Simulation summary

At the HSE06 level, a (11-20)-oriented surface of CaScCu2Ge2 [P-3m1] (8.4 Å film) (remark: doubtful: it includes the strain energy of another functional's geometry) shows a surface energy γ of 1.30 J/m2.
According to PBEsol, a (111)-oriented surface of Li2PtH6 [Fm-3m] (11.4 Å film) has a surface energy γ of 0.19 J/m2.
According to PET-MAD-S 1.6 (machine-learned potential), the (010) surface of alpha-RuP4 [P21/c] (7.0 Å film) has a surface energy γ of 1.90 J/m2.
According to PBEsol, a (11-20)-oriented surface of K3Na3Bi2 [P3m1] (14.1 Å film) has a surface energy γ of 0.30 J/m2.
According to PET-OMAD-S (machine-learned potential), a (0001)-oriented surface of PtAu8Ag6 [R-3] (11.6 Å film) has a surface energy γ of 1.03 J/m2.
At the HSE06 level, a (100)-oriented surface of KNaGdTaO5 [P4/nmm] (8.5 Å film) (remark: doubtful: it includes the strain energy of another functional's geometry) shows a surface energy γ of 0.73 J/m2.
At the LDA level, the (010) surface of NiTi [Pnma] (4.1 Å film) (remark: doubtful: it includes the strain energy of another functional's geometry) shows a surface energy γ of 2.56 J/m2.
According to r2SCAN, a (11-20)-oriented surface of SrAgBi [R-3m] (7.5 Å film) (remark: doubtful: it includes the strain energy of another functional's geometry) has a surface energy γ of 0.62 J/m2.
At the HSE06 level, a (101)-oriented surface of Mg2Y3 [P4/mmm] (10.9 Å film) (remark: doubtful: it includes the strain energy of another functional's geometry) shows a surface energy γ of 1.01 J/m2.
According to r²SCAN+D3(BJ)-ATM, the (010) surface of In2B2PAs3 [Cm] (7.5 Å film) has a surface energy γ of 0.40 J/m2.
At the PET-OMat-S (machine-learned potential) level, a (100)-oriented surface of Mg3Zn2 [Immm] (6.6 Å film) shows a surface energy γ of 0.72 J/m2.
At the PBEsol level, the (100) surface of RbCl2 [I4/mmm] (9.0 Å film) shows a surface energy γ of 0.25 J/m2.
At the HISS level, a (010)-oriented surface of NbW2Mo [Immm] (9.0 Å film) (remark: doubtful: it includes the strain energy of another functional's geometry) shows a surface energy γ of 3.59 J/m2.
According to r2SCAN, a (110)-oriented surface of PbZrF6 [Cmme] (9.3 Å film) has a surface energy γ of 0.40 J/m2.
At the SevenNet-l3i5+D3(BJ) (machine-learned potential) level, the (110) surface of MgBeSe2 [I-42d] (10.0 Å film) shows a surface energy γ of 0.70 J/m2.
At the r2SCAN level, the (010) surface of MnFe3Co [Imm2] (7.0 Å film) (remark: doubtful: it includes the strain energy of another functional's geometry) shows a surface energy γ of 1.77 J/m2.